| Formula | Theory | Bulk resistivity at room temperature [μΩ cm] | observed |
|---|---|---|---|
| rock salt NdSe | r²SCAN | 30.7 | resistivity = 60 μΩ cm (NaCl type) |